We ran r2SCAN on r2SCAN+rVV10 geometries on an F atom (in F5Mo; bonded to Mo; F-Mo 1.88 Å; one of 4 alike) of reacted MoF6 (split into F5Mo (on O) and F (on Hf)) on HfO2(001) (monoclinic, aminated, 3.8 bridging NH2 + 3.8 bridging OH per nm²) (coverage = 0.95/nm2) (remark: the surface is metastable, as it has a lower form; other products may be lower) and found that its ground-state Bader charge of F is -0.63 e, its Bader charge on F in the core-hole state, including the charge of the hole is 0.03 e, its adsorbate's uptake of Bader electrons in response to core ionisation (overstates the charge transfer) is 0.23 and its max–min spread in initial-state F 1s chemical shifts among like atoms is 0.41 eV.
When an F atom (bonded to W; one of 6 alike) of intact adsorbed WF6 on hydroxyl-covered MgO(111) bearing 13.1 bridge-bonded OH per nm² (coverage = 1.09/nm2) is calculated with r2SCAN on r2SCAN+rVV10 geometries (remark: at best metastable, as a reacted form is lower; a bond of the surface opens), the ground-state Bader charge of F is -0.60 e and the max–min spread in initial-state F 1s chemical shifts among like atoms is 0.16 eV.